DFT results

| crystal | symmetry | system | theory | near-Fermi-level density of states (DOS, window half-width ≈ 0.4 eV) [states/eV per atom] |
|---|---|---|---|---|
| intermetallic Pt₁₂AgZn₃ | P4/mmm | neutral Pt-site vacancy (VPt) (site 4 of 5), 32-site supercell | r²SCAN+SOC | 0.735 |
| ordered In₀.₆Ga₀.₄P₀.₂Sb₀.₈ | Imm2 | - | DFT (r2SCAN) | 0.044 |
| ordered Zr₀.₅Ti₀.₅VSi₄ | P1 | neutral N at an interstitial site (Nᵢ), 36-site supercell | r²SCAN+rVV10 | 0.414 |
| Sc4BBr3Cl2 | P-1 | - | DFT (LDA) | 0.407 |